Computed values

## tetragonal ordered Hf1.5Ti0.5Rh (P4mm)
SCAN results
calculated energy band gap: 0.00 eV

## monoclinic Sc3BrCl2I6 (Cm)
r2SCAN+D3(BJ) results
remark: doubtful
reciprocal of the direction-averaged inverse hole effective mass: 1.810 mₑ